DFT results

compound & symmetry & case & method & result \\
\hline
molybdenum nickel silicide MoNiSi2 & P4/nmm & - & r²SCAN & bulk elastic modulus 207 GPa \\
Ga7PBi6 & I-4m2 & - & MACE-MPA-0 (machine-learned potential) & bulk elastic modulus 45 GPa \\
AsCu3 & Pm-3m & at 3 GPa & PBEsol & lowest zone-centre optic mode frequency (negative when imaginary) 132.3 1/cm \\
Mg2GeO4 & Fd-3m & +3% uniaxial strain along [001], other dimensions held & r²SCAN & strain energy 7.853 meV/atom; longitudinal stress in uniaxial tension (+) or compression (−) 8.105 GPa \\